{"formula": "epsilon1-Cu3Ge", "sg": "Pmmn", "xc": "first-order quasi-harmonic phonons in HSE06 (with r²SCAN's k-mesh correction)", "share of the positive part of the expansion at 300 K that modes with a negative Grüneisen parameter cancel, by HSE06 [%]": 0.00}